First-principles data

- (10-15) surface of ruthenium covered with adsorbed ethylbenzene, 1.69 nm² cell, PhEt: ethylbenzene: rev-vdW-DF2 (remark: not checked against measurements; at best metastable in rev-vdW-DF2; a forced packing, past saturation) mean adsorption energy per adsorbate (negative if bound) (3.0 per nm²) -1.51 eV